Computed values

RPBE predicts that P substituting for Ti at the (011) twin boundary in C54 TiSi2 (0.88 solute atoms per nm², with a the shortest axis and c the longest) (remark: not checked against measurements) has an E_seg (best site, relative to the matching site in bulk TiSi2, negative if bound) of -0.75 eV.